DFT results

formula  case  theory  remark  peak interlayer shear stress τ_max [MPa]
sliding vdW homobilayer of GaS (0° twist, initial stacking AbbA BccB, final stacking AbbA CaaC)  at 8 GPa vertical pressure, sites listed from the bottom up, capitals for anions  r2SCAN+rVV10  not checked against measurements; the shear stress is rough  1520